Hf3NbC4 (space group Pm-3m, #221) | DFT (LDA) | transverse speed of sound in a polycrystal: 4.196 km/s | elastic Debye temperature: 608.3 K